Computed values

1. Tb2Mn3Si5 (P4/mnc): DFT (r2SCAN) D(EF) 0.39 per eV per atom
2. Hf2CuZn (Amm2): DFT (r2SCAN) D(EF) 0.88 per eV per atom
3. yttrium vanadium germanide Y2V3Ge4 (P21/c): DFT (r2SCAN) D(EF) 0.38 per eV per atom
4. intermetallic NiIr2 (P-3m1): DFT (r2SCAN) D(EF) 1.06 per eV per atom
5. Sr2MnRh2 (Immm): DFT (r2SCAN) D(EF) 0.43 per eV per atom
6. intermetallic Sc2MnPd5 (Pbam): DFT (r2SCAN) D(EF) 0.37 per eV per atom
7. TaPtB (Cmcm): DFT (r2SCAN) D(EF) 0.29 per eV per atom
8. intermetallic NiRh2 (P4/nmm): DFT (r2SCAN) D(EF) 1.16 per eV per atom
9. intermetallic Hf2Pt3Ag (P4mm): DFT (r2SCAN) D(EF) 0.28 per eV per atom
10. niobium molybdenum boride Nb3Mo3B4 (Amm2): DFT (r2SCAN) D(EF) 0.35 per eV per atom
11. sodium mercury sulfide Na5HgS3 (C2/c): DFT (r2SCAN) D(EF) 0.050 per eV per atom
12. intermetallic SrPtAl9 (P63/mmc): DFT (r2SCAN) D(EF) 0.26 per eV per atom
13. intermetallic Sc3MgZr4 (P-1): DFT (r2SCAN) D(EF) 1.07 per eV per atom
14. intermetallic MoNi (Cmcm): DFT (r2SCAN) D(EF) 0.78 per eV per atom
15. Ba7Fe(BO3)6 (R-3): r²SCAN+U D(EF) 0.38 per eV per atom
16. intermetallic Ti4ZnGa3 (Fmmm): DFT (r2SCAN) D(EF) 0.67 per eV per atom
17. intermetallic Mg2RhIn (I-4m2): DFT (r2SCAN) D(EF) 0.33 per eV per atom
18. uranium arsenide UAs (Pm-3m): DFT (r2SCAN) D(EF) 0.22 per eV per atom
19. Ti12CoIn3 (P4/mmm): DFT (r2SCAN) D(EF) 0.74 per eV per atom
20. GaTi8N4 (I4/m): DFT (r2SCAN) D(EF) 0.51 per eV per atom
21. intermetallic ZrTi4Cu (P4/mmm): DFT (r2SCAN) D(EF) 0.87 per eV per atom
22. lithium silver zinc fluoride Li2AgZnF8 (Cmmm): DFT (r2SCAN) D(EF) 0.28 per eV per atom
23. zirconium titanium silver nitride ZrTi2AgN (P4/mmm): DFT (r2SCAN) D(EF) 0.43 per eV per atom
24. intermetallic Mg4In3Bi4 (Immm): r²SCAN+rVV10 D(EF) 0.32 per eV per atom